compound & case & functional & remark & result \\
\hline
a 2-atom Ag cluster on Mo(110), with half a layer of O in threefold hollows (2×1) & lowest form found, unreacted with the surface & r²SCAN+rVV10 & this method missed its lab check; rests on an intact structure that is metastable against reacting with the surface & average adatom–adatom binding energy per atom of the cluster, isolated-adatom reference (positive = attractive) 0.13 eV; energy cost of splitting off one atom as an isolated adatom 0.27 eV; formation energy per metal atom (reference: bulk metal) 0.65 eV; mean adsorption energy per atom relative to free atoms (positive = exothermic) 2.52 eV \\
Sn 4-atom cluster supported on TiN(111) with a complete F layer occupying the next layer of N sites & putative global minimum, unreacted with the surface & RPBE & the same calculation in r2SCAN+rVV10 missed its lab check; rests on an intact structure that is metastable against reacting with the surface; an idealized termination & average adatom–adatom binding energy per atom of the cluster, isolated-adatom reference (positive = attractive) 1.99 eV; energy cost of splitting off one atom as an isolated adatom 3.11 eV \\